First-principles data

O in place of one Cu atom 2.1 Å below the Cu(111) surface, O relaxes off the site by BEEF-vdW on rescaled rev-vdW-DF2 geometries (remark: the same calculation in rev-vdW-DF2 missed its lab check on pure metals) → substitution energy (O taken from gaseous H2O minus H2, Cu returned to solid Cu) 2.48 eV, segregation energy (from the like site 4.1 Å deep, negative if this site is favored) -0.06 eV
CsCl-type RuSi(110) slab with one W-for-Si substitution 4.2 Å below its Ru/Si-terminated surface by rev-vdW-DF2 (remark: this method missed its lab check on pure metals) → substitution energy (W taken from solid W, Si returned to solid Si) 2.07 eV
single Ti-for-Rh substitution in the uppermost atomic plane of Rh(100) by RPBE on rescaled rev-vdW-DF2 geometries (remark: the same calculation in rev-vdW-DF2 missed its lab check on pure metals) → substitution energy (Ti taken from solid Ti, Rh returned to solid Rh) -1.92 eV, segregation energy (from the like site 3.7 Å deep, negative if this site is favored) 0.24 eV
Pt in place of one Ru atom 3.0 Å below the Ru(10-10) surface by BEEF-vdW on rescaled rev-vdW-DF2 geometries (remark: the same calculation in rev-vdW-DF2 missed its lab check on pure metals) → substitution energy (Pt taken from solid Pt, Ru returned to solid Ru) 0.17 eV, segregation energy (from the like site 4.6 Å deep, negative if this site is favored) 0.19 eV
Si substituted at the Ru position in non-crystalline Ru70Ta30, sample mean, one value per site by RPBE on r2SCAN geometries (remark: not checked against measurements; a learned potential made the glass) → substitution energy (against bulk Si and bulk Ru) -1.15 eV
titanium incorporated at one aluminum lattice site in the surface plane of Al-terminated gamma-phase TiAl(110), indices given with respect to the four-atom unit cell by r2SCAN+rVV10 on rescaled rev-vdW-DF2 geometries (remark: the same calculation in rev-vdW-DF2 missed its lab check on pure metals; the slab may have a lower magnetic state) → substitution energy (Ti taken from solid Ti, Al returned to solid Al) 1.10 eV, segregation energy (from the like site 5.5 Å deep, negative if this site is favored) -0.01 eV
Al/Ni-terminated NiAl(110) with one outermost Al atom replaced by C, C shifts off the site during geometry optimization by BEEF-vdW on rescaled rev-vdW-DF2 geometries (remark: the same calculation in rev-vdW-DF2 missed its lab check on pure metals) → substitution energy (C taken from gaseous CH4 minus 2 H2, Al returned to solid Al) 4.66 eV
Si-terminated tetragonal MoSi2(112) with O substituted for one first-layer Si atom, O shifts off the site during geometry optimization by r2SCAN+rVV10 on rescaled rev-vdW-DF2 geometries (remark: the same calculation in rev-vdW-DF2 missed its lab check on pure metals) → substitution energy (O taken from gaseous H2O minus H2, Si returned to solid Si) 0.10 eV, segregation energy (from the like site 4.4 Å deep, negative if this site is favored) -3.51 eV
rhodium incorporated at one Si lattice site 1.5 Å beneath the CoSi2(111) surface (Si-terminated) by BEEF-vdW on rescaled rev-vdW-DF2 geometries (remark: the same calculation in rev-vdW-DF2 missed its lab check on pure metals; the thin clean slab is slightly more stable with its upper planes slid) → substitution energy (Rh taken from solid Rh, Si returned to solid Si) 0.59 eV, segregation energy (from the like site 6.1 Å deep, negative if this site is favored) 0.29 eV
Al/Ru-terminated RuAl(110) slab with O substituted for one of its top-layer Ru atoms, O shifts off the site during geometry optimization by r2SCAN+rVV10 on rescaled rev-vdW-DF2 geometries (remark: the same calculation in rev-vdW-DF2 missed its lab check on pure metals; the slab may have a lower magnetic state; metastable, as the impurity lies lower away from the site) → substitution energy (O taken from gaseous H2O minus H2, Ru returned to solid Ru) -0.08 eV, segregation energy (from the like site 4.2 Å deep, negative if this site is favored) -2.72 eV
C in place of one Si atom 0.6 Å below the Co/Si-terminated CoSi(100) surface, C relaxes off the site by r2SCAN+rVV10 on rescaled rev-vdW-DF2 geometries (remark: the same calculation in rev-vdW-DF2 missed its lab check on pure metals; the slab may have a lower magnetic state; the clean slab may be magnetic) → substitution energy (C taken from gaseous CH4 minus 2 H2, Si returned to solid Si) 4.32 eV
N_Nb defect 4.1 Å beneath the Si-terminated (10-12) surface of NbSi2, N shifts off the site during geometry optimization by r2SCAN+rVV10 on rescaled rev-vdW-DF2 geometries (remark: the same calculation in rev-vdW-DF2 missed its lab check on pure metals) → substitution energy (N taken from gaseous NH3 minus 3/2 H2, Nb returned to solid Nb) 5.39 eV